DFT results

compound  space group  functional  remark  highest Γ-point phonon frequency [cm^-1]
Lu<sub>2</sub>SeSi  R-3m, No. 166  DFT-PBEsol  without LO-TO splitting  321